r2SCAN meta-GGA run on non-crystalline InGaZnO4 formed by cooling at 270 kelvin per picosecond, In atom (bonded to 6 O; to 5 O without the defect; 3.25 Å from the defect) at interstitial H (charge +1; as a hydroxyl; nearest metals Ga at 2.4 Å, Zn at 2.4 Å, Zn at 2.6 Å, Zn at 2.9 Å and Zn at 3.2 Å) (remark: not checked against measurements; a learned potential made the glass; without the cell's charged background, about 0.2 eV higher per unit of positive charge; with the core hole its sign may differ) finished: initial-state contribution to the In 1s binding energy shift from the average over In atoms in the defect-free film = -0.38 eV, In 1s binding energy shift without final-state effects, relative to the same atom in the absence of the defect = -0.14 eV
r2SCAN+rVV10 run on monoclinic (P21/c) ZrO2 with Mg on 3.12% of the cation sites and compensating vacancies on 1.56% of the O sites, clamped to the polar phase's (111) plane at 0% biaxial strain, in its own lowest orientation, one quasi-random Zr31MgO63 cell (remark: the monoclinic phase is strongly distorted) finished: Mg effective coordination number = 4.8, d_mean(Mg), bond length = 2.083 Å, Zr effective coordination number = 6.2, d_mean(Zr), bond length = 2.131 Å, O effective coordination number = 3.2, d_mean(O), bond length = 2.132 Å
HISS run on F-for-O substitution in amorphous In-Zn oxide with 1 In to every 2 Zn, at an O site originally bonded to Zn at 1.95 Å, Zn at 1.98 Å, In at 2.17 Å, In at 2.28 Å (remark: a learned potential made the glass; not checked against measurements; one site in one model) finished: O-vacancy filling reaction energy vs. ½F2 (q_empty = 0, q_filled = +1, E_F at CBM, favorable below zero) = -4.88 eV, O-vacancy filling reaction energy vs. ½F2 (q_empty = +2, q_filled = +1, E_F at CBM, favorable below zero) = -3.42 eV
GGA-PBEsol run on Gd-substituted wurtzite Ga0.75Sc0.25N (16.7% cation-site substitution), stress-free, one quasi-random Ga28Sc12Gd8N48 cell (remark: not checked against measurements) finished: k_t² = 14.7 %
scalar-relativistic r2SCAN run on isolated neutral Co–Cd atom pair, lowest electronic state found, the interaction energy over the bare nuclei's repulsion (remark: not checked against measurements; r2SCAN's free Co atom has a configuration that isn't the lowest in CCSD(T)) finished: Coulomb screening function at an internuclear distance of 1.6 Å = 0.000903, Coulomb screening function at an internuclear distance of 1.8 Å = 0.000365, Coulomb screening function at an internuclear distance of 2 Å = 9.59e-05, Coulomb screening function at an internuclear distance of 2.2 Å = -3.24e-05, Coulomb screening function at an internuclear distance of 2.4 Å = -8.51e-05
CCSD(T)//ωB97X-D3(BJ) run on gas-phase reaction e + AsF2 → AsF + F⁺ + 2e (remark: not checked against measurements) finished: 0 K thermochemical threshold energy = 21.87 eV
RPA+rSE@PBEsol//r2SCAN+rVV10 run on H2S on hydroxylated rutile SnO2(110) (4.7 terminal OH, 4.7 bridging OH per nm²), coverage 0.78 per nm², intact (remark: not checked against measurements; depends on the slab's thickness) finished: adsorption energy E_ads (negative = exothermic) = -0.36 eV
PBE0-D3(BJ)//ωB97X-D3(BJ) run on NbF5 + SiH4 → Nb(SiH3)F4 + HF (silylation, gas phase) (remark: not checked against measurements) finished: activation enthalpy ΔH‡ at 298 K for the singlet pathway from isolated reactants = 155.3 kJ/mol
r2SCAN+rVV10 run on F adatom on Br-terminated Si(100)(2×1), both atoms of each dimer bearing one Br, coverage 0.85 per nm² (remark: not checked against measurements; a bond of the surface opens) finished: adsorption energy E_ads (negative = exothermic) = -3.66 eV, E_ad referenced to 0.5 F2 = -2.80 eV
HSE06 (partly with r2SCAN force constants) + T-matrix and Boltzmann transport run on MgO in Fm-3m, H on O's site, charge +1, no free-carrier scattering, 1e20 defects/cm³ (remark: the same calculation in r2SCAN missed its lab check on dopants that give free carriers; the defect's scattering is probably a little low) finished: k_L (T = 300 K, boundary scattering length 20 nm) = 18.2 W/(m·K), k_L (T = 300 K, boundary scattering length 100 nm) = 29.6 W/(m·K), k_L (T = 300 K, boundary scattering length 1000 nm) = 40.5 W/(m·K)
detailed balance with unit sticking on RPBE//rev-vdW-DF2 run on CH3C(CH2)CH3 adsorbed on Ru(10-15) (remark: the same calculation in rev-vdW-DF2 missed its lab check on binding energies) finished: log10 k_des (s⁻¹) at 200 °C = 9.8, log10 k_des (s⁻¹) at 300 °C = 11.0, log10 k_des (s⁻¹) at 400 °C = 11.8
PBEsol ΔSCF on r2SCAN+rVV10 geometries run on adsorbate-free Rh(111), O atom (bonded to H and C, and to Rh of the surface) of intact adsorbed EtOH, coverage 1.01 per nm² (remark: not checked against measurements) finished: core-level O 1s binding-energy shift (relative to O bonded to H and C in gaseous EtOH, after adding the adsorbate-free surface's work function) = -0.86 eV